Calculated properties

At the HSE level, MnS$_2$ (R$\bar{3}$m) shows a largest local spin magnetic moment μ$_{spin}$ of 3.386 Bohr magnetons. In the lab, MnS2 (pyrite, Pa-3) shows an ordered moment of 5 μB (for Mn).
According to GGA-PBEsol, Cs$_2$F$_5$MoO (I4mm) ((001) biaxial strain, ε = -3.6%) has a largest local spin magnetic moment μ$_{spin}$ of 0.505 Bohr magnetons, a strain energy E$_s$ of 4.122 meV per atom and an average in-plane stress (tensile positive) of -0.911 GPa.
According to HSE, NiPSe3 (C2/m) (remark: not the ground state) has a largest local spin magnetic moment μ$_{spin}$ of 1.494 Bohr magnetons.
At the r2SCANh level, thortveitite-type Co$_2$O$_7$P$_2$ shows a largest local spin magnetic moment μ$_{spin}$ of 2.717 Bohr magnetons.